Calculated properties

r2SCAN meta-GGA run on LiRb2AsO4 in Cmc2_1 finished: highest phonon frequency ω_max = 875 cm⁻¹, frequency of the uppermost LO branch as q → 0 = 875 cm⁻¹, centroid of the phonon DOS = 322 cm⁻¹, θD (from mean phonon frequency) = 618 K, maximum phonon gap = 237 cm⁻¹, zero-point energy correction = 59.9 meV atom⁻¹